Calculated properties

At the r2SCAN ΔSCF on r2SCAN+rVV10 geometries level, a surface Ta atom (bonded to H and 10 Ta, and to C and Al of the adsorbate; 0.1 Å above the adsorbate-free surface's top heavy atom; one of 2 alike) beside the adsorbed product of the step AlMe2* → AlMe* + Me* (earlier: AlMe3 monomer dissociates at its bond to Me) on pristine Ta(110) (at a coverage of 0.81/nm²) (remark: its lab check passed, but had no case like this; the product may have lower forms) shows a binding energy of the Ta 4f7/2 photoemission line (zero at the Fermi level, calibrated using one measured line) of 21.92 eV, a ΔBE(Ta 4f7/2) vs. the substrate peak of 0.36 eV, an initial-state contribution to the Ta 4f7/2 core-level shift relative to the substrate peak of 0.40 eV and a final-state (screening) contribution to the Ta 4f7/2 binding energy shift from the substrate line of -0.04 eV.